Simulation summary

Crystal & Case & Theory & Remark & Minimum bond distance r_min(Mo–O) [angstrom] & Longest Mo–O bond length [angstrom] & Mo-Mo bond length (min) [angstrom] & Mo-Mo bond length (max) [angstrom] & Surface–adsorbate Mo–Br bond length [angstrom] \\
\hline
Mo(110), with half a layer of O in threefold hollows (2×1) & surface Mo atom (bonded to 2 O and 10 Mo, and to Br of the adsorbate; 1.1 Å below the adsorbate-free surface's top heavy atom) beside reacted HBr (split into Br (on Mo) and H (on Mo)), coverage 0.89 per nm² & r2SCAN+rVV10 & other products may be lower & 2.06 & 2.08 & 2.67 & 3.17 & 2.73 \\